Calculated properties

- LaGeSe3 [P21/c]: r²SCAN + spin-orbit coupling valence spin splitting 0.00 meV, valence spin splitting coefficient α 0.00 eV Å, conduction spin splitting 0.00 meV, conduction spin splitting coefficient α 0.00 eV Å
- Y3Co8Ga [R3m]: r2SCAN meta-GGA electrons per atom (filled shells, Y 4d) 2.4, band centre from the Fermi level (filled shells, Y 4d) -2.54 eV, electrons per atom (filled shells, Co 3d) 7.8, band centre from the Fermi level (filled shells, Co 3d) -2.45 eV, electrons per atom (filled shells, Ga 4s) 1.3, band centre from the Fermi level (filled shells, Ga 4s) -6.85 eV